compound	system	method	remark	log10 of the pre-exponential factor for the reaction from the adsorbed state in s⁻¹ at 250 °C
amorphous HfO2 surface with an OH density of 6.7 nm⁻²	reaction O-H* + HfCl4 → O-HfCl3* + HCl at a full inhibitor layer of trichloro(propyl)silane (bound by Si(nPr)Cl3 + H* → SiC3H7Cl2* + HCl; 2.5 per nm²), surface cell area 1.19 nm², p = 10 Pa	transition-state theory on r2SCAN+rVV10	not checked against measurements; from a constrained structure, not a true saddle; one patch of a glass that a learned potential made; the true top may be higher; with estimated vibrations	13.1